| formula | symmetry | case | theory | remark | axial ⁹¹Zr hyperfine coupling b (A∥ = a + 2b) [MHz] |
|---|---|---|---|---|---|
| monoclinic zirconia | - | Ti–vacancy defect pair (Ti_Zr–V_O), charge 0, spin 1, on the O site with 3 Zr at a mean 2.09 Å, about C1 symmetry, nucleus: Zr with 6 O at 2.04 to 2.16 Å, 4.14 Å from the atom with the most spin | r²SCAN on HSE06 geometries | hardly checked against measurements for such a metal; the isotropic part lacks core polarization; in a test radical the isotropic part was over 25% off the all-electron value | -3.60 |
| ordered Hf₀.₅Zr₀.₅O₂ | Pc, #7 | Ta-on-Hf substitution (Ta_Hf), polar orthorhombic phase, Hf and Zr in alternate (001) planes, charge 0, spin 1/2, about C1 symmetry, nucleus: Zr with 7 O at 2.04 to 2.26 Å, 3.46 Å from the atom with the most spin | DD-PBE0 on HSE06 geometries | hardly checked against measurements for such a metal; the isotropic part lacks core polarization | -0.40 |